First-principles data

r²SCAN+rVV10 run on adsorbate-free amorphous Al2O3, top Al atom (originally bonded to 3 O), 1.11 nm² cell (remark: one patch of a glass that a learned potential made) finished: q_Bader(Al) = 2.54 e, shortest Al-surface bond distance, d_min = 1.67 Å
r²SCAN+rVV10 run on alpha-AlF3 (01-12), 5-fold coordinated site, top Al atom (originally bonded to 5 F) carrying 1 I (the surface has 1 F fewer), 1.92 nm² cell (remark: a state may be metastable) finished: q_Bader(Al) = 2.63 e, Δz of the Al atom (positive outward) = 0.16 Å, shortest Al-surface bond distance, d_min = 1.78 Å, no. of Al-surface bonds left = 5